{"compound": "F3 Lu1", "space_group": "P-3m1", "system": "pressure: 12 GPa", "method": "HSE06@PBE", "computed smallest direct gap [eV]": 10.31}
{"compound": "ordered Ga0.6Al0.4Sb", "space_group": "I-4m2", "method": "AM05", "computed smallest direct gap [eV]": 0.463, "measured": "Ga0.6Al0.4Sb (alloy, F-43m): band gap 1.16 eV (300 K, cast ingot, p-type 8.6e17 to 2.8e18 cm-3, optical)"}